{"compound": "post-perovskite magnesium metasilicate", "system": "[100] axis strained uniaxially by -1.2%", "method": "AK13", "mean electron mass [electron masses]": 0.45}